ScNaF4 in P4/mmm, #123
functional: rev-vdW-DF2
me*: 3.00 m0

SrGaAlTe4 in P4/nbm, #125
functional: MS1
me*: 0.27 m0

Cs3SbF6 in R3, #146
functional: r2SCAN meta-GGA
remark: doubtful: two programs disagree under PBEsol
me*: 1.30 m0

CdHgZn4Se6 in P3m1
functional: DFT-LDA
remark: doubtful: the gap is so narrow that the bands may be inverted
me*: 0.04 m0

HfSi2GeO8 in Cmm2, #35
functional: r2SCAN meta-GGA
me*: 0.48 m0

Pb2AlTaO6 in Fm-3m, #225
functional: DFT (PBEsol)
me*: 0.26 m0

Ga3AlPSb3 in Pmm2
functional: HSE06 hybrid DFT
me*: 0.15 m0

ScSbSeTe2 in C2/m, #12
functional: rVV10
me*: 0.63 m0

In3Al3P5As in Cm
functional: PBEsol+D3
me*: 0.26 m0

Ti3S5O in P31m, #157
functional: r2SCAN+D3(BJ)
me*: 1.11 m0

magnesium pyrovanadate in C2/m, #12
functional: DFT (PBEsol)
remark: doubtful
me*: 2.24 m0

Al2PBi in Pmc21, #26
functional: PBEsol+D3(BJ)
remark: doubtful: the gap is so narrow that the bands may be inverted
me*: 0.12 m0